First-principles data

| compound | symmetry | case | measured | functional | remark | result |
|---|---|---|---|---|---|---|
| Sc2GeN | P63/mmc | - | - | PET-OMat-S (machine-learned potential) | - | elastic constant C44 80.31 GPa; Poisson's ratio (Hill average) 0.226; longitudinal speed of sound in a polycrystal 6.739 km/s; transverse speed of sound in a polycrystal 4.012 km/s; elastic Debye temperature 529.8 K |
| Y$_{2}$Ag$_{2}$Te$_{3}$S | Cm | - | - | PET-OMat-S (machine-learned potential) | - | volume 27.8 Å³/atom |
| Sc$_{6}$InAl$_{5}$ | C2/m | - | - | HSE12s | - | density of states within about 0.4 eV of the Fermi level 0.395 states/eV per atom |
| Hf$_{2}$Ru$_{6}$B | Fm$\bar{3}$m | point defect Cl$_{\mathrm{B}}$, 1 in 4 | - | r²SCAN | - | lattice constant a 8.044 Å; mean distance from the doped site to its 6 nearest neighbours 2.184 Å; change in volume per atom 1.643 % |
| LaAu | Pnma | (001) surface, 8.9 Å film | - | HSE | doubtful: it includes the strain energy of another functional's geometry | surface energy 0.99 J/m2 |
| wolframite-type magnesium molybdate (0 0 1) surface | P2/c | 9.8 Å film | - | GGA-PBEsol | - | surface energy 0.89 J/m2 |
| ScAu8Ag2 | - | (100) film, about 14 Å thick (on the ordered crystal's own axes), with Li for the outermost Ag | - | vdW-DF-cx | - | work function 3.49 eV |
| Na$_{3}$LuCl$_{6}$ | R$\bar{3}$ | - | - | PET-OMAD-S (machine-learned potential) | - | bulk modulus 25 GPa |
| V4N2PAs | P-6m2 | C substituting for N, 1 in 8 | - | SG4 | - | density of states within about 0.4 eV of the Fermi level 0.706 states/eV per atom |
| PtCuTe4 | P2/m | neutral Cu vacancy, 48-atom cell | - | GGA-PBEsol | - | density of states within about 0.4 eV of the Fermi level 0.521 states/eV per atom |
| reidite (zirconium silicate) | - | point defect S$_{\mathrm{O}}$, 1 in 16 | undoped ZrSiO4 (amorphous): band gap 6.0 eV | HSE | - | calculated widest gap near the Fermi level 4.300 eV; calculated gap between filled and empty levels 4.300 eV |
| BaMg$_{2}$Ag$_{4}$Zn (11$\bar{2}$0) surface | R$\bar{3}$m | 9.2 Å film | - | HSE | doubtful: it includes the strain energy of another functional's geometry | surface energy 0.65 J/m2 |
| AgCuZn$_{2}$ | I$\bar{4}$m2 | - | - | GGA-PBEsol | - | calculated band gap 0.00 eV |
| L12 PtCu$_{3}$ | - | - | - | EAM (force field) | - | volume 11.8 Å³/atom |
| Rb$_{2}$NaAsF$_{6}$ | Fm$\bar{3}$m | point defect Cd$_{\mathrm{Na}}$, 1 in 4 | - | LDA | doubtful | net spin moment of the cell 0.402 μB; largest spin moment on one atom 0.139 μB |
| MgLuAlO$_{4}$ | R3m | - | - | optB88-vdW | - | calculated smallest direct gap 3.932 eV |
| Ge$_{3}$SeTe$_{2}$ (11$\bar{2}$0) surface | P3m1 | 6.1 Å film | - | GGA-PBEsol | - | calculated smallest direct gap 0.672 eV |
| K3Ag3Sb2 | R-3m | - | - | vdW-DF3-opt2 | - | mean electron effective mass 0.24 m_e |
| Bi$_{2}$AsTe (10$\bar{1}$0) surface | R$\bar{3}$m | 7.8 Å film | - | r²SCAN | doubtful | density of states within about 0.2 eV of the Fermi level 0.460 states/eV per atom |
| Cd$_{3}$MnS$_{2}$Se$_{2}$ | C2/m | - | - | GGA-PBEsol | - | lattice constant a 6.657 Å; lattice constant b 3.834 Å; lattice constant c 12.87 Å; density 6.306 g/cm³; mean distance to the nearest neighbour 2.678 Å; mean distance from Mn to its 6 nearest neighbours 2.659 Å |
| double perovskite Ba$_{2}$MgTeO$_{6}$ | - | point defect Sc$_{\mathrm{Ba}}$, 1 in 8 | - | MGGAC | - | calculated widest gap near the Fermi level 2.733 eV; calculated gap between filled and empty levels 0.000 eV |
| NaBC | P6$_{3}$/mmc | point defect Ge$_{\mathrm{B}}$, 1 in 18 | - | PET-MAD-S 1.6 (machine-learned potential) | - | substitution energy 2.67 eV |
| Ga$_{4}$TeS$_{3}$ | Cm | two-dimensional structure, 1 layer | - | HSE06+D3 | doubtful | electron affinity 3.41 eV |
| FeNi2GeO6 | R3 | Si substituting for Ge, 1 in 4 | - | r2SCAN+rVV10 | doubtful: the cells may differ in a second way, such as a distortion that only some of them made, so their differences needn't come from the stated change | density of states within about 0.4 eV of the Fermi level 0.228 states/eV per atom |